First-principles data

With r2SCAN, we obtain for a (1 0 0) slab of IrSi3U in I4mm, tetragonal (thickness t = 8.2 Å) (remark: doubtful: the cell isn't fully relaxed) a net magnetic moment μ of 0.51 μ_B/atom.
Calculations on a neutral missing Cs atom (v_Cs) (site 2 of 2) in As2Cs2LiNa3 in Pm, monoclinic (32-atom simulation cell) with PBEsol+D3(BJ) (remark: doubtful) yield a net magnetic moment of the simulation cell (spin only) of 0.420 Bohr magnetons and a highest spin magnetic moment among all atomic sites of 0.042 Bohr magnetons.